Calculated properties

| formula | space group | case | method | remark | result | experiment |
|---|---|---|---|---|---|---|
| Y2HfP3 | P-3m1 | neutral He interstitial, 24-atom cell | OFR2 | - | DOS within ~0.4 eV of E_F 0.247 states/eV per atom | - |
| HfSr2Te4 | #55 | V_Te (q = 0) center (5-fold site), 28 atoms per supercell | r2SCAN meta-GGA | - | maximum change in position of a host atom 0.142 Å | - |
| Bi3O7Si | #173 | V_Si (q = 0) center, pure-element reservoirs, 44-atom supercell | SOGGA | doubtful: it includes the strain energy of another functional's geometry | formation energy 10.0 eV | - |
| CsFH2Na2 | #71 | - | DFT (PBEsol) | - | directionally averaged hole effective mass (harmonic mean) 0.973 mₑ; isotropic shear modulus μ (Hill approximation) 13.54 GPa; Young's modulus (Voigt–Reuss–Hill average) 33.78 GPa; ν_VRH 0.247; longitudinal wave velocity of the polycrystalline aggregate 3.654 km s⁻¹ | - |
| AgCsF3 | #140 | - | DFT (PBEsol) | - | lattice parameter a 6.295 Å; c-axis length 8.695 Å; D_calc 5.739 g/cm3; average distance from each atom to its closest neighbor 2.316 Å; average distance from Cs to its 12 nearest neighbors 3.125 Å | a = 6.489, c = 8.52 Å (tetragonal distorted perovskite) |
| ordered HgSe0.2Te0.8 | #8 | - | DFT (PBEsol) | doubtful: it relaxed to a cell whose proportions differ from the given one's by over 8%; without LO-TO splitting | highest optical phonon frequency at Γ 158 1/cm | - |
| Rh5Sn | #65 | V_Rh (q = 0) center (site 3 of 3), 36 atoms per supercell | r2SCAN meta-GGA | - | DOS within ~0.4 eV of E_F 1.140 states/eV per atom | - |
| Cd3Se2Te | #119 | Te_Se (q = 0) center, 30 atoms per supercell | HSE06 hybrid DFT | - | average outward displacement of the defect's nearest neighbors 0.136 Å; maximum change in position of a host atom 0.150 Å | - |
| InNTi2 MAX phase | - | - | HSE12s | - | DOS within ~0.4 eV of E_F 0.370 states/eV per atom | - |
| Al3As2InSb2 | #35 | - | DFT-LDA | doubtful: it includes the strain energy of another functional's geometry | E_f -0.2 eV/atom | - |
| indium vanadate-I | - | Te_In center (site 1 of 2), dopant: Te, 12.5% | HISS | doubtful: the cell isn't fully relaxed | calculated widest gap in the density of states around E_F 2.376 eV; calculated gap between the highest occupied and lowest unoccupied levels 1.906 eV; total spin moment per cell 1 μB; maximum local spin moment 0.169 μB | - |
| RhNiCuGa | - | (110) film, about 8 Å thick, with Mn for the outermost Cu | DFT (PBEsol) | doubtful | DOS within ~0.2 eV of E_F 0.544 states/eV per atom; spin polarization near the Fermi level -16.20 % | - |
| Cu3Ni5 | #166 | Cu_Ni (q = 0) center (site 2 of 3), 32 atoms per supercell | r2SCAN meta-GGA | - | average outward displacement of the defect's nearest neighbors 0.011 Å; maximum change in position of a host atom 0.020 Å | - |
| Co5Rh3 | #119 | - | DFT (PBEsol) | - | mean atomic volume 12 Å³/atom | - |
| La3SrZn2 | #123 | - | DFT (PBEsol) | - | c33 40.03 GPa; c44 21.79 GPa; ν_VRH 0.253; longitudinal wave velocity of the polycrystalline aggregate 3.152 km s⁻¹; polycrystalline shear wave velocity 1.812 km s⁻¹; Θ_D (elastic) 191.1 K | - |
| Pb4S2Se | #12 | - | HSE06 hybrid DFT | - | mean atomic volume 28 Å³/atom | - |